Calculated properties

With GGA-PBEsol, we obtain for Mg diffusion along the coincidence interface of Rh(111) with N-terminated TiN(111) (matched at 16:13 surface cells, rotated by 13.9°, TiN strained by -0.4% and -0.4%) (remark: the same calculation in r2SCAN missed its lab check; an idealized interface) a Mg–V pair migration energy along [-101] (Rh sites) of 2.14 eV and a Mg–V pair migration energy along [1-21] (Rh sites) of 2.14 eV.